Computed values

Sr2CuS2O [Immm] was studied in DFT (PBEsol) (remark: doubtful: the cell and its end members may not have kept one structure), where its mixing energy relative to Sr2CuO3 and Sr2CuS3 in the Immm structure equals 57.56 meV per atom.